Simulation summary

- Ag [Fm3̄m, no. 225], N trapped at a vacancy, nearest neighbors of N: 5 Ag: PBEsol on rescaled r²SCAN geometries (remark: not checked against measurements; a site further from the vacancy may bind it more) ZPE-uncorrected E_bind(N_i–vacancy) with attraction taken as positive 0.14 eV, vacancy trap binding energy for the nitrogen interstitial (attraction positive, r2SCAN ZPVE included) 0.15 eV
- TiC [Fm3̄m, no. 225], N trapped at a vacancy of C, nearest neighbors of N: 6 Ti: PBEsol on rescaled r²SCAN geometries (remark: not checked against measurements; the lowest interstitial has a host atom off its site, which may take a high barrier to reach; in the undisturbed crystal it would dissolve less, bind to vacancies much more strongly and perhaps move faster) ZPE-uncorrected E_bind(N_i–vacancy) with attraction taken as positive 3.73 eV, vacancy trap binding energy for the nitrogen interstitial (attraction positive, r2SCAN ZPVE included) 3.73 eV